Simulation summary

Within optB88-vdW//rev-vdW-DF2, the reaction Ru(dmpd)2* → Ru(dmpd)* + dmpd* on Ru(0001) precovered with 5.0 O per nm² (1.59 nm² cell, dmpd: 2,4-dimethylpentadienyl) (remark: the same calculation in rev-vdW-DF2 missed its lab check on clean surfaces' barriers; the clean surface's value is doubtful; the clean surface was searched harder than the layer; DFT didn't follow the whole path; it binds differently on the clean surface) is found to have a TS energy shift, covered minus clean surface, gas-referenced of 0.45 eV. the reaction TiCpCl3* → TiCpCl2* + Cl* on Si-terminated C54-TiSi2(111) precovered with 5.1 I per nm² (1.36 nm² cell) was studied in RPBE//rev-vdW-DF2 (remark: it binds differently on the clean surface), where its TS energy shift, covered minus clean surface, gas-referenced equals -0.22 eV. the reaction Ir(cod)(Cp)* → Ir(cod)* + (Cp)* on Ir(211) precovered with 7.7 O per nm² (1.82 nm² cell, cod: 1,5-cyclooctadiene) was studied in rev-vdW-DF2 (remark: this method missed its lab check on clean surfaces' barriers; the clean surface's value is doubtful; the clean surface was searched harder than the layer; DFT didn't follow the whole path; it binds differently on the clean surface), where its TS energy shift, covered minus clean surface, gas-referenced equals 1.63 eV. the elementary step CH3CH2I* → CH2CH2I* + H* on C6H6-covered Mo(110) with 1.7 preadsorbed C6H6 per nm² (lateral cell area: 1.75 nm²) was studied in optB88-vdW//rev-vdW-DF2 (remark: the same calculation in rev-vdW-DF2 missed its lab check on clean surfaces' barriers; the clean surface's value is doubtful; the saddle is mainly another motion than the bond's breaking; a reactant or product has no intact minimum; the clean surface's cell may differ in width; further bonds break past the saddle), where its TS energy shift, covered minus clean surface, gas-referenced equals 0.00 eV. the reaction Si2Cl6* → SiCl2SiCl3* + Cl* on Si-terminated Mo3Si(110) precovered with 3.0 PF3 per nm² (1.35 nm² cell) was studied in RPBE//rev-vdW-DF2 (remark: the layer rearranges into a higher form than its reference, and a lower one may exist; it binds differently on the clean surface; the clean surface's value is doubtful), where its TS energy shift, covered minus clean surface, gas-referenced equals 1.31 eV. Within r2SCAN+rVV10//rev-vdW-DF2, the dissociation of adsorbed SiH3CH3 into adsorbed SiH2CH3 and adsorbed H on the Si-terminated (011) surface of PtSi (b < a < c setting) precovered with 15.8 Si per nm² (lateral cell area: 1.58 nm²) (remark: the same calculation in rev-vdW-DF2 missed its lab check on clean surfaces' barriers; the surface itself rearranges; the search may have missed a lower arrangement of the layer; it binds differently on the clean surface) is found to have a TS energy shift, covered minus clean surface, gas-referenced of 0.45 eV. the reaction Rh(cod)(Cp)* → Rh(Cp)* + cod* on Rh(111) precovered with 10.2 H per nm² (1.57 nm² cell, cod: 1,5-cyclooctadiene) was studied in r2SCAN+rVV10//rev-vdW-DF2 (remark: the same calculation in rev-vdW-DF2 missed its lab check on clean surfaces' barriers; DFT didn't follow the whole path; the slab's lower magnetic state isn't used; the clean surface's value is doubtful), where its TS energy shift, covered minus clean surface, gas-referenced equals 0.06 eV. Within optB88-vdW//rev-vdW-DF2, SiH4* → SiH3* + H* on Co/Si-terminated CoSi(100) with 1.9 Cp/nm² preadsorbed (lateral cell area: 1.56 nm²) (remark: the same calculation in rev-vdW-DF2 missed its lab check on clean surfaces' barriers; the clean surface's value is doubtful; the clean surface's cell may differ in width) is found to have a TS energy shift, covered minus clean surface, gas-referenced of -0.05 eV. Within rev-vdW-DF2, the elementary step AlI3* → AlI2* + I* on the Al/Sc-terminated Al3Sc(111) surface precovered by 2.5 acac nm⁻² (2.03 nm² cell, acac: acetylacetonate) (remark: this method missed its lab check on clean surfaces' barriers; the layer rearranges into a higher form than its reference, and a lower one may exist; the clean surface's cell may differ in width) is found to have a TS energy shift, covered minus clean surface, gas-referenced of 0.79 eV. Within r2SCAN+rVV10//rev-vdW-DF2, the elementary step Si2H6* → SiH3SiH2* + H* on NiSi2(111) (Si termination) with CO pre-adsorbed at 7.8 per nm² (lateral cell area: 1.15 nm²) (remark: the same calculation in rev-vdW-DF2 missed its lab check on clean surfaces' barriers; the layer has a lower arrangement that the search missed; the surface itself rearranges; counts from the reactant's rearranged layer; the top may be too high, as its layer is in a higher form than the reactant's; the layer is metastable; only an estimate, as no saddle converged) is found to have a TS energy shift, covered minus clean surface, gas-referenced of -0.07 eV. Within optB88-vdW//rev-vdW-DF2, the reaction Si3H8* → SiH3SiH2* + SiH3* on Si-terminated NbSi2(10-12) precovered with 3.9 N(CH3)2 per nm² (1.53 nm² cell) (remark: the same calculation in rev-vdW-DF2 missed its lab check on clean surfaces' barriers; the surface itself rearranges; the layer rearranges into a higher form than its reference, and a lower one may exist; only an estimate, as no saddle converged; it binds differently on the clean surface; the clean surface's value is doubtful) is found to have a TS energy shift, covered minus clean surface, gas-referenced of 1.75 eV. Within RPBE//rev-vdW-DF2, SiH4(ads) → SiH3(ads) + H(ads) on WSi2(112) (tetragonal, Si termination, Br precoverage 6.4 nm⁻²) (lateral cell area: 1.24 nm²) (remark: the layer has a lower arrangement that the search missed; the surface itself rearranges; it binds differently on the clean surface) is found to have a TS energy shift, covered minus clean surface, gas-referenced of 0.89 eV. the reaction HF* → F* + H* on Si-terminated TaSi2(10-12) precovered with 19.6 F per nm² (1.53 nm² cell) was studied in optB88-vdW//rev-vdW-DF2 (remark: the same calculation in rev-vdW-DF2 missed its lab check on clean surfaces' barriers; the layer has a lower arrangement that the search missed; the surface itself rearranges; counts from the reactant's rearranged layer; the top may be too high, as its layer is in a higher form than the reactant's; may include a further rebuilding of the surface; a lower path, on which other bonds change too, may exist; it binds differently on the clean surface), where its TS energy shift, covered minus clean surface, gas-referenced equals 1.56 eV. the reaction Si2Cl6* → SiCl2SiCl3* + Cl* on Ni-terminated δ-Ni2Si(100) (axes b < a < c) precovered with 22.9 Ni per nm² (1.05 nm² cell) was studied in r2SCAN+rVV10//rev-vdW-DF2 (remark: the same calculation in rev-vdW-DF2 missed its lab check on clean surfaces' barriers; may include the slab's own magnetism; the saddle is mainly another motion than the bond's breaking; the clean surface's value is doubtful), where its TS energy shift, covered minus clean surface, gas-referenced equals -0.46 eV. SiH3Cl(ads) → SiH3(ads) + Cl(ads) on MoSi2(112) (tetragonal, Si termination, I precoverage 5.6 nm⁻²) (lateral cell area: 1.24 nm²) was studied in rev-vdW-DF2 (remark: this method missed its lab check on clean surfaces' barriers; the barrier may be too high, as the path starts above the reactants' lowest state; the surface itself rearranges; the layer rearranges into a higher form than its reference, and a lower one may exist; the search may have missed a lower arrangement of the layer; it binds differently on the clean surface), where its TS energy shift, covered minus clean surface, gas-referenced equals 1.24 eV. Within optB88-vdW//rev-vdW-DF2, the reaction AlH3(N(CH3)3)* → AlH2(N(CH3)3)* + H* on Al-terminated RuAl(100) precovered with 3.1 (Cp) per nm² (lateral cell area: 1.61 nm²) (remark: the same calculation in rev-vdW-DF2 missed its lab check on clean surfaces' barriers; the clean surface's cell may differ in width) is found to have a TS energy shift, covered minus clean surface, gas-referenced of 1.15 eV. the surface reaction SiCl4* → SiCl3* + Cl* on the (110) face of CsCl-type RuSi with mixed Ru–Si termination and 16.5 preadsorbed Ru per nm² (lateral cell area: 0.97 nm²) was studied in RPBE//rev-vdW-DF2 (remark: the program warned about an electronic state; the saddle is mainly another motion than the bond's breaking; it binds differently on the clean surface; DFT didn't follow the whole path; the clean surface's value is doubtful; further bonds break past the saddle), where its TS energy shift, covered minus clean surface, gas-referenced equals -0.94 eV. Within optB88-vdW//rev-vdW-DF2, the reaction SiH3N(CH3)2* → SiH2N(CH3)2* + H* on Si-terminated IrSi(011) (axes b < a < c) precovered with 3.8 PF3 per nm² (1.57 nm² cell) (remark: the same calculation in rev-vdW-DF2 missed its lab check on clean surfaces' barriers; the layer rearranges into a higher form than its reference, and a lower one may exist; the clean surface's value is doubtful) is found to have a TS energy shift, covered minus clean surface, gas-referenced of 0.94 eV.